With HSE, we obtain for a nickel interstitial in rutile SnO₂ in P4₂/mnm (+2 charge state with 2 unpaired e⁻) a distance from Ni to O (the 2 nearest O) of 1.91 Å, a stretching force constant between Ni and O (the 2 nearest O) of 11.6 eV/Å², a distance from Ni to O (the 3rd to 6th nearest O) of 2.14 Å and a stretching force constant between Ni and O (the 3rd to 6th nearest O) of 1.7 eV/Å².